{"compound": "Sb2OS2", "space_group": "P4/nmm", "method": "hybrid DFT (HSE06)", "calculated least direct gap [eV]": 0.46}